DFT-PBE predicts that Ir2PtNiAl4 [No. 6] has a mean distance from the Al site to its 8 nearest neighbours of 2.619 Å.
DFT-PBEsol predicts that aluminum tantalate (AlTaO4) [No. 15] has a mean distance from the Al site to its 8 nearest neighbours of 2.190 Å.